First-principles data

Q: What does r2SCAN give for La2Mg(101) surface (space group I4/mmm)?
A: The E_surf is 0.9 J/m².

Task: estimate the r²SCAN+rVV10 result for Cd7MgTe16 (space group P-4).
Answer: total magnetic moment per atom 0.0 μB/atom

Q: What does r2SCAN give for Cs2Rb8Cr11Te16 (space group P1)?
A: The G-modulus is 7 GPa and the elastic modulus (E) is 18 GPa.

Task: estimate the Boltzmann equation in PET-MAD, on a structure that the potential relaxed and DFT didn't result for AsK2LiO3 (space group C2/m) (temperature: 300).
Answer: average κL at 300 K (MLIP, BTE) 1.32 W m-1 K-1, κph at 300 K along the most thermally conductive direction, from the BTE using a machine learning potential (MLP) 1.63 W m-1 K-1, κL along the lowest-κ direction at 300 K (MLIP, BTE) 1.02 W m-1 K-1, lattice thermal conductivity anisotropy ratio κ_max/κ_min at 300 K (BTE, machine-learned potential) 1.60, mean lattice contribution to the thermal conductivity at 300 K with all elements monoisotopic (Boltzmann equation, machine-learnt potential) 1.32 W m-1 K-1 and phonon ⟨Γ/ω⟩ at 300 K (MLIP, BTE) 6.50 %